Simulation summary

r2SCAN run on Cu₃Ni₂ [R3̄m, rhombohedral], (101̄1) slab, 6.4 Å thick layer (remark: doubtful: it includes the strain energy of another functional's geometry) finished: surface energy σ = 2.23 J/m²
PET-OMat-S (machine-learned potential) run on Ca2ZnN2 [I4/mmm], (100) surface, 8.9 Å film finished: surface energy σ = 1.17 J/m²